formula	case	method	remark	shortest edge of the pseudocubic cell [Å]	middle edge of the pseudocubic cell [Å]	longest edge of the pseudocubic cell [Å]
P42/nmc tetragonal Hf0.5Zr0.5O2, Ca on 6.25% of cation sites, compensating O vacancies on 3.12% of O sites	fully relaxed, single Hf15Zr15Ca2O62 SQS	DFT-PBEsol	not checked against measurements; the tetragonal cell is distorted, and is tetragonal only on average	5.094	5.098	5.139
P42/nmc tetragonal ZrO2, Ba on 3.12% of cation sites, compensating O vacancies on 1.56% of O sites	-1% biaxial strain relative to the polar phase's (111) plane, lowest-energy orientation for this phase, one Zr31BaO63 SQS cell	DFT-PBEsol	not checked against measurements	5.089	5.093	5.197
Y-substituted m-phase Hf0.5Zr0.5O2 (P21/c) with an Y cation fraction of 6.25% and a compensating O-vacancy fraction of 1.56%	+3% biaxial strain relative to the polar phase's (001) plane, lowest-energy orientation for this phase, one Hf15Zr15Y2O63 SQS cell	r2SCAN+rVV10	not checked against measurements	5.123	5.207	5.420
antipolar orthorhombic (Pbca) ZrO2 with Al on 3.12% of the cation sites, Gd on 3.12% of the cation sites and compensating vacancies on 1.56% of the O sites	stress-free, one quasi-random Zr30AlGdO63 cell	DFT-PBEsol	not checked against measurements	5.029	5.082	5.242